Simulation summary

We ran PET-OMat-S (machine-learned potential) on a neutral interstitial nitrogen atom in intermetallic HfWZn$_{4}$ (F$\bar{4}$3m, cubic) (pure-element reservoirs, 24-atom supercell) and found that its E$_{form}$ is 0.05 eV.

When a silicon substitutional on bismuth in lanthanum bismuth aluminum oxide (LaBiAl$_{2}$O$_{6}$) (Imm2, orthorhombic) (1 out of 4) is calculated with r2SCAN+D3(BJ)-ATM, the net spin magnetisation per cell is 1 μB.